Si2GeO6 (C2, No. 5) | r2SCAN+D3(BJ) (remark: doubtful: it includes the strain energy of another functional's geometry) | enthalpy of mixing ΔH_mix from the P3121 end members SiO2 and GeO2 12.23 meV per atom
PtNiS2 (R3m, No. 160), sheet, number of layers: 2 | LDA (remark: doubtful) | vacuum work function 5.39 eV
hcp Ni (P63/mmc), (0001) surface, 16.3 Å film | WC | net magnetization 0.64 Bohr magnetons per atom
CoAsP (P21), (100) surface, 5.2 Å film | PBE | surface energy γ 0.94 J m-2
LiBeAs (P4/nmm), Sn substituting for As, 1 in 8 | PBE | energy of substitution 1.83 eV
monoclinic gallium(III) oxide (1 0 0) surface, 11.9 Å thick film | optB86b-vdW | calculated smallest valence-to-conduction band gap at the same k-point 2.295 eV [measured: bulk Ga2O3 (β, C2/m): smallest direct gap = 4.9 eV (ARPES)]
CoNiSi4 (1 0 1) surface (P4/mmm, No. 123), 12.3 Å thick film | PBE (remark: doubtful: it includes the strain energy of another functional's geometry) | surface energy γ 1.31 J m-2
Al2TeSe, Sb atom occupying a Se lattice site (Sb_Se) in a sheet, 1 of 9 replaced | PBEsol (remark: doubtful) | ionization energy 5.17 eV
Sn3Se3S2O, sheet | PBEsol | mixing energy relative to isostructural Sn3Se4S2 and Sn3S2O4 sheets 45.87 meV per atom
CdHgSSe (R3m, No. 160), ε_biaxial = -3%, strain plane (0001) in the ordered-cell basis | PBEsol | a-axis length 4.110 Å | cell length c 21.30 Å
C14 ZrOs2, neutral Zr vacancy (V_Zr), 36-atom host supercell | r2SCAN | near-Fermi-level density of states (DOS, window half-width ≈ 0.4 eV) 0.889 states/eV per atom
W2Mo2S7Se (P3m1, No. 156), Te atom occupying a S lattice site (Te_S) (site 2 of 7), 1 of 28 replaced | LDA | calculated widest band gap in the vicinity of the Fermi level 0.533 eV | calculated energy separation between the highest filled and lowest empty states 0.533 eV